Computed values

crystal; case; theory; remark; result
gas-phase reaction RuO3 → RuO + O2; -; RPBE//PBE0-D3(BJ); "the same calculation in ωB97M-V missed its lab check on main-group barriers; the saddle lies below the separated products; the products need a change of spin"; one-step enthalpy of activation, 298 K 306.3 kJ mol⁻¹
amorphous In-Ga-Zn-O (In:Ga:Zn = 2:2:1); "In atom (bonded to 5 O; 2.66 Å from the defect) at interstitial H (charge -1; as a hydroxyl; nearest metals Zn at 2.5 Å, In at 2.7 Å, In at 2.8 Å, Ga at 2.9 Å and Zn at 2.9 Å)"; LAK on r2SCAN geometries; "such values missed their lab check, which had only other elements; a learned potential made the glass; it may ionize in a larger cell; metals trap two of the electrons, and in HSE06 such forms are almost never as stable as charge +1; includes a lasting rearrangement of the glass"; ¹¹⁵In NMR quadrupolar coupling parameter C_Q -159 MHz